First-principles data

1. CrMoN4 in Pmmn: DFT (r2SCAN) incompressibility 342 GPa
2. Be2CrTe3 in P2/m: DFT (r2SCAN) max. atomic moment 3.70 Bohr magnetons, μ0M 0.00 T, energy of the lowest non-ferromagnetic order relative to the ferromagnetic state -15.7 meV per magnetic atom
3. CaSi(BO3)2 in R-3: DFT (r2SCAN) (remark: without LO-TO splitting) top zone-centre optical mode 1269 cm-1
4. γ-In2Se3 in P61: phonons at Γ and the response to a field (r2SCAN+rVV10) ε_static as supplied to AMSET 12.7, effective polar phonon energy 23 meV
5. half-Heusler ZrPtSn: DFT (r2SCAN) average volume per atom 21.6 Å^3/atom
6. (1 1 0)-oriented Cu7Al surface in Fm-3m: DFT (r2SCAN) work function Φ 4.46 eV
7. Pt6SbAsTe2 in R3m: r2SCAN+D4 magnetic moment per atom 0.00 μB per atom
8. V4C3 in R-3m: DFT (r2SCAN) calculated density 5.85 g/cm³, energy above the convex hull of competing phases 60 meV per atom, cohesion energy 6.51 eV atom⁻¹, Fermi-level density of states 0.42 per eV per atom
9. anatase-type SnO2, temperature: 300: DFT (r2SCAN) phonon thermal conductivity κph in the direction where it is highest, from the Boltzmann equation with r2SCAN at room temperature 27.58 W/(m·K), isotope-pure κph at room temperature, averaged over directions (BTE, r2SCAN) 25.05 W/(m·K), r2SCAN BTE 4ph share of heat-carrying phonon scattering at room temperature 5.8 %, phonon MFP at 50% of cumulative κL at room temperature from the Boltzmann transport equation with r2SCAN 54.5 nm, aa component of the lattice thermal conductivity tensor at room temperature (BTE with r2SCAN force constants) 27.58 W/(m·K), lattice thermal conductivity along the b axis at room temperature (BTE, r2SCAN) 27.58 W/(m·K); vs lab value: SnO2 (rutile, P42/mnm): thermal conductivity 55 W/(m K) (in the basal plane)
10. Ca6Ta7N14 in R-3, wavelength: 555, thickness: 200: DFT-PBEsol ΔR between polarizations at 555 nm 2 points
11. TlNbSe3 in P2_12_12_1, temperature: 600, bands: hse06, carriers: electrons, doping: 19: r2SCAN's bands fitted to HSE06's (with spin-orbit coupling) bandgap of the input band structure (HSE06 with SOC) 0.61 eV
12. YNi4As2 in P4_2/mnm: DFT (r2SCAN) bulk resistivity at room temperature 41.1 μΩ cm